Simulation summary

Zr5S8 (space group R-3m), Te substituting for S (4-fold site), 1 in 32 | DFT-r2SCAN (remark: doubtful: the cells may differ in a second way, such as a distortion that only some of them made, so their differences needn't come from the stated change) | density of states within about 0.4 eV of the Fermi level 0.387 states/eV per atom
SrTaNO$_2$ (space group Pm), neutral V$_{\mathrm{O}}$ center (site 2 of 6), 30-atom supercell | DD-RSH-CAM | computed widest gap near the Fermi level 0.982 eV | computed gap between filled and empty levels 0.969 eV | net spin moment of the cell 0.000 μB | largest spin moment on one atom 0.000 μB; vs experimental value: undoped SrTaNO2 (I4/mcm): optical gap 2.1 eV (powder, diffuse reflectance onset)
KNa$_2$Au$_3$As$_2$ (space group R$\bar{3}$m), neutral V$_{\mathrm{As}}$ center, 32-atom supercell | DFT-PBEsol (remark: doubtful) | net spin moment of the cell 0.176 μB | largest spin moment on one atom 0.005 μB
Ir3Rh5 (space group P4/mmm), (110) surface, 7.6 Å film | HISS (remark: doubtful: it includes the strain energy of another functional's geometry) | surface energy 3.2 J/m2
CrMn5 (space group Amm2) | DFT-r2SCAN | density of states within about 0.4 eV of the Fermi level 1.490 states/eV per atom
IrNiSi (space group F-43m), (110) surface, 7.7 Å film | v2-sregTM | density of states within about 0.2 eV of the Fermi level 0.615 states/eV per atom
Nb$_5$S$_2$ (space group P$\bar{1}$), neutral V$_{\mathrm{S}}$ center, 28-atom supercell | HISS | density of states within about 0.4 eV of the Fermi level 0.478 states/eV per atom
MgCdZn$_2$O$_4$ (space group Pmm2), neutral V$_{\mathrm{Mg}}$ center, 32-atom supercell | DD-r²SCANH | computed gap between filled and empty levels 1.268 eV | net spin moment of the cell 2 μB | largest spin moment on one atom 0.747 μB
Sc5As3Se3 (space group Pmm2) | PET-OMat-S (machine-learned potential) | shear modulus (Hill average) 4.87 GPa | Young's modulus (Hill average) 13.70 GPa | highest zone-centre vibration of the computed cell 312.2 cm⁻¹ | Poisson's ratio (Hill average) 0.407 | longitudinal speed of sound in a polycrystal 3.019 km/s | transverse speed of sound in a polycrystal 1.194 km/s
(110) Pb$_5$S$_4$Se surface (space group I4/m), 13.3-Å-thick slab | DFT-r2SCAN | electron affinity 3.3 eV
cinnabar-type mercury selenide, Mg$_{\mathrm{Hg}}$ center, site fraction 1/12 | sX-LDA | computed widest gap near the Fermi level 1.094 eV | computed gap between filled and empty levels 1.094 eV; vs experimental value: undoped HgSe (F-43m): band gap 0.0 eV (zero-gap material)
Nb$_2$B$_3$ (space group Cmcm), Ni$_{\mathrm{Nb}}$ center (12-fold site), dopant: Ni, 25% | optB88-vdW | density of states within about 0.4 eV of the Fermi level 0.382 states/eV per atom
VSnS$_2$Se$_2$ (space group P2/m), 2D sheet, 1 monolayer | DFT (LDA) | density of states within about 0.2 eV of the Fermi level 0.509 states/eV per atom | spin polarisation near the Fermi level 2.64 % | largest spin moment on one atom 0.155 μB
Pt4GaSi (space group P4/mmm), neutral Si vacancy, 24-atom cell | r²SCAN+SOC | density of states within about 0.4 eV of the Fermi level 0.329 states/eV per atom
HfNiSb (space group Pmma) | HSEsol (remark: doubtful: the average over energy may be far from the value at the Fermi level itself, and can even change the other way) | density of states within about 0.4 eV of the Fermi level 0.442 states/eV per atom
HfZrS$_2$Te$_2$ (space group P2/m), 2D sheet, 3-layer stack | HISS+SOC | computed band gap 0.0 eV
TiRh$_4$ZnInGa (space group I$\bar{4}$m2) | DFT-PBEsol | energy of formation -0.7 eV/atom
Ta3Sn (space group Pm-3n), Na substituting for Ta, 1 in 24 | DFT-HSE06 | density of states within about 0.4 eV of the Fermi level 0.667 states/eV per atom
Li$_2$CaZrAs$_4$ (space group P4mm), Mg$_{\mathrm{Li}}$ center, dopant: Mg, 25% | SCAN | density of states within about 0.4 eV of the Fermi level 0.234 states/eV per atom
Mg6GaAl (space group P4/mmm) | SCAN+rVV10 | density of states within about 0.4 eV of the Fermi level 0.399 states/eV per atom
(010) Ba$_3$LaO$_4$ surface (space group C2/m), 3.8-Å-thick slab | DFT-HSE06 (remark: doubtful: it includes the strain energy of another functional's geometry) | surface energy 0.4 J/m2
(11$\bar{2}$0) Co$_2$NiCu surface (space group R3m), 7.4-Å-thick slab | DFT-HSE06 | computed band gap 0.0 eV
Mg$_4$PdAg$_2$ (space group R$\bar{3}$m) | AM05 | density of states within about 0.4 eV of the Fermi level 0.331 states/eV per atom
BaPt$_2$Cd$_4$ (space group P4$_2$/mnm), Ag$_{\mathrm{Cd}}$ center, site fraction 1/16 | DFT-r2SCAN | density of states within about 0.4 eV of the Fermi level 0.331 states/eV per atom
La$_2$NiAgZn (space group P2$_1$/m), Li$_{\mathrm{Ag}}$ center, dopant: Li, 25% | DFT-HSE06 | density of states within about 0.4 eV of the Fermi level 0.614 states/eV per atom
osmium tetrabromide (OsBr$_4$) (space group Cmmm), Fe$_{\mathrm{Os}}$ center, site fraction 1/6 | mBEEF | net spin moment of the cell 1.998 μB | largest spin moment on one atom 3.667 μB
Mo$_2$V$_2$S$_5$Se$_3$ (space group Pm), neutral Vac$_{\mathrm{V}}$ center (next to 1 S and 5 Se), 24-atom supercell, elemental reference states | r²SCAN+D3(BJ) (remark: doubtful: the cell, or its vacuum, may be too small for this result) | defect formation energy 4.5 eV
rocksaline MgMoN$_2$, Fe$_{\mathrm{Mo}}$ center, site fraction 1/8 | DFT-r2SCAN | substitution energy 3.9 eV
NbPt$_3$ (space group I4/mmm), Pd$_{\mathrm{Pt}}$ center (site 1 of 2), dopant: Pd, 16.7% | DFT (LDA) | density of states within about 0.4 eV of the Fermi level 0.537 states/eV per atom
Ca2Zn2As3 (space group P-1), Au substituting for Zn (site 1 of 2), 1 in 8 | DFT-HSE06 | computed widest gap near the Fermi level 0.677 eV | computed gap between filled and empty levels 0.000 eV
YSc$_6$InN$_8$ (space group P4/mmm), neutral V$_{\mathrm{Sc}}$ center (site 3 of 3), 32-atom supercell | DFT-r2SCAN (remark: doubtful: the moment doesn't fit the electron count, so bands are partly filled on this k-mesh) | net spin moment of the cell 2.482 μB | largest spin moment on one atom 0.263 μB
(11$\bar{2}$0) BaRh$_2$Sb surface (space group R$\bar{3}$m), 6.7-Å-thick slab | DFT-PBEsol | density of states within about 0.2 eV of the Fermi level 0.578 states/eV per atom